With hybrid DFT (HSE06), we obtain for Pb2InSbO6 (R3, #146) a calculated band gap Eg of 3.02 eV. With DFT (r2SCAN), we obtain for Cr2Be3Si (P63/mmc, #194) (no spin) a K0 of 205 GPa. Calculations on KSiB3 (Pnnm, #58) with r²SCAN+rVV10 yield a V/N of 12.8 A^3/atom. Calculations on SrSn2As2 (P-3m1, #164) with DFT (r2SCAN) yield a net magnetic moment μ of 0.00 μ_B/atom. With DFT (r2SCAN), we obtain for SrO (Pm) an E_f of -2.82 eV per atom. As measured, SrO (Fm-3m) has a formation enthalpy of -3.055 eV/atom. With r²SCAN+D4, we obtain for gallium trifluoride (R-3, #148) a density of 4.15 g cm⁻³ and an E_compound − E_competing phases of 90 meV per atom. In experiments on GaF3 (rhombohedral, R-3c), the density is 4.47 g/cm³. Calculations on NbMn2H7 (Cc, #9) with DFT (r2SCAN) yield a net magnetic moment μ of 0.00 μ_B/atom. Calculations on perovskite cerium scandate with DFT (r2SCAN) yield a density of 5.90 g cm⁻³, an E_compound − E_competing phases of -30 meV per atom and a cohesion energy of 7.09 eV per atom. Calculations on La2Be2TiO7 (P-421m, #113) with DFT (r2SCAN) yield a net magnetic moment μ of 0.00 μ_B/atom. Calculations on FeB-type hafnium monosilicide with DFT (r2SCAN) yield a K0 of 160 GPa. Calculations on Ca10Mn2N7 (P-3m1, #164) with DFT (r2SCAN) yield a V/N of 20.0 A^3/atom. Calculations on 1T-MnS2 (P-3m1) with DFT (r2SCAN) yield a density of 3.38 g cm⁻³, an E_compound − E_competing phases of -35 meV per atom and a cohesion energy of 3.83 eV per atom. When MnS2 (hauerite (pyrite type), Pa-3) is measured, the density is 3.463 g/cm³ (natural mineral, specific gravity). Calculations on Ba4OTe3 (P4/nmm, #129) with DFT (r2SCAN) yield a net magnetic moment μ of 0.00 μ_B/atom. With DFT (r2SCAN), we obtain for K3TaSnAs4 (P21, #4) an E_f of -0.50 eV per atom. Calculations on Pr5Ru2O12 (C2/m, #12) with DFT (r2SCAN) yield an E_f of -2.84 eV per atom. With DFT (r2SCAN), we obtain for LiCa2Ag (Fm-3m, #225) a density of 2.98 g cm⁻³, an E_compound − E_competing phases of 47 meV per atom, a cohesion energy of 2.29 eV per atom and an electronic DOS g(EF) of 0.97 per eV per atom. Calculations on CuMn2F6 (P-1, #2) with r²SCAN+U yield an E_f of -2.56 eV per atom. With DD-RSH-CAM with spin-orbit coupling, we obtain for CaZn(CO3)2 (R32, #155) a calculated band gap Eg of 8.69 eV. Calculations on AgCdMo2F16 (P-1) with r²SCAN+U yield a V/N of 15.9 A^3/atom. Calculations on BaSr4S5 (R-3m) with r²SCANh yield a calculated min. direct gap of 3.74 eV, a density of 3.77 g cm⁻³ and an E_compound − E_competing phases of 9 meV per atom. With r²SCAN+U, we obtain for Ni3V2O6 (P-1, #2) a density of 5.68 g cm⁻³. With DFT (r2SCAN), we obtain for Cs2SrCeCl6 (R-3m, #166) a density of 3.17 g cm⁻³, an E_compound − E_competing phases of 81 meV per atom, a cohesion energy of 3.93 eV per atom and an electronic DOS g(EF) of 0.81 per eV per atom. Calculations on RbMg8Se8Br (Amm2, #38) with DD-r²SCANH with spin-orbit coupling yield a calculated band gap Eg of 4.57 eV. Calculations on Cs4NiFe3O8 (P-4, #81) with DFT (r2SCAN) yield a calculated band gap Eg of 1.26 eV.